Calculated properties

## Ga3Al3Te2SeS3 [P31m]
r2SCAN+rVV10 results
E_mix (ref. GaAlTeS and GaAlSeS, both P3m1): -1.694 meV atom⁻¹